## Si(100)-2×1 with the dangling bond of every dimer atom saturated by one H, etch step F2(g) → F (on a further Si) + F (on the site's own Sn and its neighbour Si), with the surface's Sn-Si parted (the first reaction of F2 near the Sn-Si back bond of (*Si)2(*SiH)SnH; Sn in place of the reacting Si atom), 1.18 nm² cell
RPBE//r2SCAN+rVV10 results
remark: not checked against measurements
energy change on forming the product from the separated reactants: -5.31 eV

## OH-terminated α-cristobalite SiO2(101) bearing 4.9 single Si–OH groups per square nanometer, surface O atom (bonded to Si, and to Hf of the adsorbate; 0.3 Å below the adsorbate-free surface's top heavy atom) beside the adsorbed product of the step O-HfCl3* + H2 → O-HfHCl2* + HCl (earlier: HfCl4 binds at O-H and loses Cl as HCl), coverage 0.61 per nm²
r2SCAN on r2SCAN+rVV10 geometries results
remark: the product may have lower forms
O Bader charge (ground state): -1.43 e
Bader charge of O with the core hole (hole charge included): -0.82 e

## the reaction BHF* → BH* + F* on Rh(211)
rev-vdW-DF2 results
remark: a lower path, on which other bonds change too, may exist
transition-state B–F bond length for the bond being broken: 1.98 angstrom
ν‡ (magnitude of the imaginary frequency, fixed slab): 318 1/cm
net Bader charge on the adsorbate in the activated complex: -0.22 e
ZPE(TS) − ZPE(reactant state): -0.03 eV

## β-Si3N4(0001) with 6.0 surface NH2 and 6.0 surface NH species per square nanometre, reaction N-H* + SiMe3(NMe2) → N-SiMe3* + HNMe2 (first ligand exchange), 1.50 nm² cell
r2SCAN+rVV10 results
remark: not checked against measurements
adsorption energy of the reactant before it reacts (negative values mean binding): -0.52 eV
ΔE_rxn from the separated reactants to the separated products: -0.38 eV
energy of reaction from isolated reactants to adsorbed products, before any product desorbs: -0.72 eV
desorption energy of the gaseous product: 0.34 eV

## interstitial H in amorphous InGaZnO4, 168-atom sample no. 7, Fermi level at the conduction band minimum, against ½H2
HSE06 (relaxed in HSE06) results
remark: a learned potential made the glass; not checked against measurements
E_form (q = +1, most stable site): -0.99 eV
ΔE_f(q = -1) at the lowest-energy site, with q = -1 limited to the hydride: 0.63 eV

## m-zirconium(IV) oxide, molybdenum interstitial (Mo(i))
DD-RSH-CAM results
remark: a lower state may be missing; less sure for a partly filled d or f shell; this method missed its lab check
(+5/+4) thermodynamic transition level above the valence band edge: 2.18 eV
(+5/+4) thermodynamic transition level below the conduction band edge: 4.11 eV
(+4/+3) thermodynamic transition level above the valence band edge: 2.58 eV
(+4/+3) thermodynamic transition level below the conduction band edge: 3.71 eV
(+3/+2) thermodynamic transition level above the valence band edge: 3.49 eV
(+3/+2) thermodynamic transition level below the conduction band edge: 2.80 eV

## alpha-Al2O3 (R-3c), C on O's site next to interstitial H, charge +1, C1 symmetry, atom: the defect's H, with 1 C and 2 Al as neighbours
r2SCAN meta-GGA results
largest principal self-force constant with all other atoms frozen: 35.5 eV/Å²
intermediate principal value of the onsite force-constant tensor Φ_ii (all other atoms clamped): 5.34 eV/Å²
smallest eigenvalue of the on-site force-constant matrix with all other atoms held fixed: 4.11 eV/Å²
harmonic ZPE(H) − ZPE(D): 94 meV

## titanium(III) nitride (Fm-3m), in uniaxial strain normal to (100), lateral lattice held
r2SCAN meta-GGA results
volume change at 1.2% tensile strain: 1.2 %
volume change at 3% tensile strain: 3.0 %
volume change at 6% tensile strain: 6.0 %

## Al3Ti (I4/mmm), off-center H on Al's site, the 2b Al site, D022 structure
RPBE + defect scattering theory results
remark: not checked against measurements
isotropic average of the dilute-limit defect resistivity per at.%: 11.3 μΩ cm per at.%

## AlH2(dmap) adsorbed on Al/Ni-terminated NiAl(110), dmap: 1-dimethylamino-2-propoxide
optB88-vdW//rev-vdW-DF2 results
remark: the same calculation in rev-vdW-DF2 missed its lab check
adsorbate binding energy (negative = attractive): -2.17 eV
formation energy (reference states: Al(s), CH4(g), H2O(g), NH3(g), H2(g)): 1.28 eV

## InP (F-43m) with S on 1.56% of the P sites (3.1×10²⁰ cm⁻³), periodic array of neutral dopants, at the undoped r2SCAN+rVV10 lattice, no spin-orbit coupling
LAK on r2SCAN geometries results
remark: the same calculation in HSE06 missed its lab check; the sampled k-points may miss some valleys
electron optical effective mass: 0.276 m_0
ω_p (unscreened): 1.24 eV

## Cu2O(100) surface bearing 5.6 bridging OH groups per nm², representing the native oxide of copper, reaction HfCp(OMe)3 → Hf(C5H5)(OMe)2* + OMe* (with one of the surface's OH pulled off it and onto the Hf, so that the unit has no bond to the surface; HfCp(OMe)3 = (cyclopentadienyl)trimethoxohafnium), 1.43 nm² cell
r2SCAN+rVV10 results
remark: not checked against measurements; a product has no bond to the surface, and might desorb
ΔE_rxn (separated reactants → adsorbed products): -1.28 eV

## tetragonal (P42/nmc) ZrO2 with Si on 6.25% of the cation sites, clamped to the polar phase's (111) plane at +2% biaxial strain, in its own lowest orientation, one quasi-random Zr30Si2O64 cell
r2SCAN+rVV10 results
remark: not checked against measurements; the tetragonal cell is distorted, and is tetragonal only on average
mean optical dielectric constant: 4.92

## Ta(CH3O)3N* → Ta(CH3O)3* + N* on ε-TaN(10-11) (N-terminated)
harmonic transition-state theory on optB88-vdW//rev-vdW-DF2 results
remark: the same calculation in rev-vdW-DF2 missed its lab check on barriers; the saddle is mainly another motion than the bond's breaking
log10(k_f/s⁻¹) at 200 °C: -7.4
log10(k_f/s⁻¹) at 300 °C: -3.9
log10(k_f/s⁻¹) at 400 °C: -1.4
common logarithm of the rate constant of the back reaction in s⁻¹ per site, at 300 °C and unit coverages: 2.8

## unsupported 6-cation-layer HfO2 (001) slab cleaved from the tetragonal P42/nmc phase, indexed on a 3.6 × 3.6 × 5.2 Å cell, with 2 × (O replaced by NH) on each face per 25 Å² cell
HSE06 on r2SCAN+rVV10 geometries results
remark: not checked against measurements; it may have no barrier to the lower form; sensitive to the arrangement of H; only metastable; the k-mesh can miss a band edge
ionisation energy (mean of both faces): 5.04 eV
EA (average of both surfaces): 1.23 eV
computed bandgap (counting any surface states): 3.81 eV

## MoO(OH)_ads on molybdenum (321)
rev-vdW-DF2 results
shortest bond from adsorbate Mo to surface Mo: 2.48 angstrom
minimum adsorbate–surface O–Mo distance: 2.02 angstrom
d_max(Mo-O) within the adsorbate: 2.06 angstrom
O–H bond length in the adsorbate: 0.98 angstrom